Computed values

We ran PBE on HfZrSi2O8 (space group I-4m2) and found that its energy of formation is -3.18 eV/atom.

When NbMo<sub>3</sub>S<sub>8</sub> (space group Pm) is calculated with optB88-vdW (remark: doubtful: it includes the strain energy of another functional's geometry), the energy of formation is -0.99 eV/atom.

When NaO (space group P4<sub>2</sub>/mmc) is calculated with AM05, the energy of formation is -0.72 eV/atom. When Na2O2 (P-62m) is measured, the formation enthalpy is -510.9 kJ/mol (298 K).

When CdZn<sub>7</sub>Te<sub>8</sub> (space group R3m) is calculated with PET-OMAD-S (machine-learned potential), the energy of formation is -0.39 eV/atom.

When Hf<sub>3</sub>Si<sub>2</sub> (space group P4/mbm) is calculated with PBE (remark: doubtful: it includes the strain energy of another functional's geometry), the energy of formation is -0.79 eV/atom.

We ran PBE on Ga<sub>4</sub>Al<sub>3</sub>P<sub>7</sub> (space group R3m) (R3m order with 29% unlike pairs) and found that its energy of formation is -0.51 eV/atom.

We ran PET-OMat-S (machine-learned potential) on HfTaNbN<sub>3</sub> (space group P2<sub>1</sub>/m) and found that its energy of formation is -1.29 eV/atom.

We ran r²SCAN+rVV10 on Y2O3 (space group P21/m) (remark: doubtful: it includes the strain energy of another functional's geometry) and found that its energy of formation is -3.92 eV/atom. When Y2O3 (cubic, Ia-3) is measured, the formation enthalpy is -455.4 kcal/mol (298 K).

When Cs<sub>2</sub>SnCdBr<sub>3</sub>Cl<sub>3</sub> (space group Pmmm) is calculated with MACE-MPA-0 (machine-learned potential), the energy of formation is -1.49 eV/atom.

When SrMgNi (space group Pnma) is calculated with PBE, the energy of formation is -0.06 eV/atom.

We ran LDA on Zn<sub>3</sub>SiTe (space group Pmmm) and found that its energy of formation is 0.23 eV/atom.

We ran PBE+U on Na<sub>2</sub>Ti<sub>3</sub>CrO<sub>9</sub> (space group C2/m) and found that its energy of formation is -2.91 eV/atom.

We ran r2SCAN on ScMnCo (space group Imma) (remark: not the ground state; doubtful: it includes the strain energy of another functional's geometry) and found that its energy of formation is -0.12 eV/atom.

We ran PBE on SrScCu<sub>10</sub> (space group P6/mmm) and found that its energy of formation is -0.08 eV/atom.

When CdMgTe<sub>2</sub> (space group P3m1) is calculated with PBEsol+D3(BJ), the energy of formation is -0.47 eV/atom.

We ran PBEsol on KScHf<sub>2</sub>O<sub>6</sub> (space group I-42m) and found that its energy of formation is -3.15 eV/atom.